Calculations on CrPd<sub>14</sub>Ga (P4/mmm, no. 123) with N12 (remark: doubtful: the run may have ended in a false, metastable or unconverged electronic or spin state) yield a density of states within about 0.4 eV of the Fermi energy of 1.386 states/eV per atom, an electron spin polarization in an energy window around E<sub>F</sub> of -0.89 % and a maximum local spin moment of 0.054 μB.
Calculations on Nb<sub>Zr</sub> in Zr<sub>3</sub>O (R-3c, no. 167) (1 in 24) with rev-vdW-DF2 yield a density of states within about 0.4 eV of the Fermi energy of 0.643 states/eV per atom.
Calculations on SrMgInAl<sub>2</sub> (Imm2, no. 44) with r2SCAN meta-GGA yield a density of states within about 0.4 eV of the Fermi energy of 0.248 states/eV per atom.
With HISS, we obtain for V<sub>Ca</sub> (q = 0) (next to 3 Au and 4 Pt) in Ca<sub>2</sub>PtAu (Amm2, no. 38) (24-atom cell) a density of states within about 0.4 eV of the Fermi energy of 0.280 states/eV per atom.
Calculations on Ga<sub>Si</sub> (site 3 of 3) in Sr<sub>2</sub>MnPt<sub>3</sub>Si<sub>4</sub> (P-4m2, no. 115) (6.25% Ga) with DFT (PBEsol) yield a density of states within about 0.4 eV of the Fermi energy of 0.556 states/eV per atom, an electron spin polarization in an energy window around E<sub>F</sub> of -5.44 %, a total spin magnetic moment of the cell of 10.19 μB and a maximum local spin moment of 2.801 μB.
Calculations on a neutral Ir vacancy in Zr4IrPt (P4/mcc) (24-atom cell) with vdW-DF-C09 (remark: doubtful: the average over energy may be far from the value at the Fermi level itself, and can even change the other way) yield a density of states within about 0.4 eV of the Fermi energy of 1.251 states/eV per atom.
With optB88-vdW, we obtain for Ta<sub>Sc</sub> in LaSc<sub>2</sub>Ga<sub>2</sub> (I4/mmm, no. 139) (1 in 10) a density of states within about 0.4 eV of the Fermi energy of 1.018 states/eV per atom.
Calculations on a neutral Te vacancy (next to 3 Cu and 1 Mn) in SrCuMnTe3 (P21/m) (24-atom cell) with DFT (PBEsol) yield a density of states within about 0.4 eV of the Fermi energy of 0.454 states/eV per atom, an electron spin polarization in an energy window around E<sub>F</sub> of 57.70 %, a total spin magnetic moment of the cell of 16.04 μB and a maximum local spin moment of 3.962 μB.
With r2SCAN meta-GGA, we obtain for ZrTiV<sub>4</sub>Ge<sub>4</sub> (P4/m, no. 83) a density of states within about 0.4 eV of the Fermi energy of 0.543 states/eV per atom and an energy relative to the composition-weighted average of TiV<sub>2</sub>Ge<sub>2</sub> and ZrV<sub>2</sub>Ge<sub>2</sub> in their P4/mbm forms of 7.242 meV/atom.
With DFT (PBEsol), we obtain for V<sub>Nb</sub> (q = 0) (site 4 of 5) in TaNb<sub>14</sub>Mo (P4/mmm, no. 123) (32-atom cell) a density of states within about 0.4 eV of the Fermi energy of 1.218 states/eV per atom.
With mBEEF, we obtain for a neutral Mo-on-Ta antisite in TaNbMoP3 (Amm2) (30-atom cell) a density of states within about 0.4 eV of the Fermi energy of 0.333 states/eV per atom.
Calculations on Zr substituting for Ta in TaWMoCo9 (R3m) (1 in 4) with DFT (PBEsol) yield a density of states within about 0.4 eV of the Fermi energy of 0.939 states/eV per atom.
Calculations on v<sub>W</sub> (q = 0) (14-fold site) in V<sub>4</sub>W<sub>3</sub> (I4/mmm, no. 139) (35-atom cell) with HISS yield a density of states within about 0.4 eV of the Fermi energy of 0.831 states/eV per atom.
Calculations on V<sub>O</sub> (q = 0) (site 2 of 2) in SrNb<sub>5</sub>O<sub>8</sub> (P4/m, no. 83) (28-atom cell) with HISS yield a density of states within about 0.4 eV of the Fermi energy of 0.128 states/eV per atom.
With PBEsol+SOC, we obtain for LaAuIn<sub>3</sub> (Fmm2, no. 42) a density of states within about 0.4 eV of the Fermi energy of 0.327 states/eV per atom.
With r²SCAN+SOC, we obtain for a neutral Bi-on-Te antisite in La3Bi2Te (Immm) (30-atom cell) a density of states within about 0.4 eV of the Fermi energy of 0.387 states/eV per atom.